Calculated properties

compound; symmetry; theory; calculated bandgap [eV]
GdZr6MoO16; I422; r2SCAN; 1.04